According to r²SCAN with spin–orbit coupling, RhSbAs (space group P21/c) (remark: The undoped crystal's own electrons and holes change the coefficient by 10 μV/K or more up to 10¹⁹ per cm³ at 600 K and up to 10²⁰ at 900 K, and the second set's often at heavier doping and lower temperature too. Those values hang on the gap, and on giving electrons and holes the same relaxation time. r2SCAN usually makes a gap too narrow. HSE06 gives these bands a gap of 0.59 eV) has a undoped carriers of each sign (300 K) of 1.4e+16 per cm³, a undoped carriers of each sign (600 K) of 2.3e+18 per cm³ and a undoped carriers of each sign (900 K) of 1.9e+19 per cm³.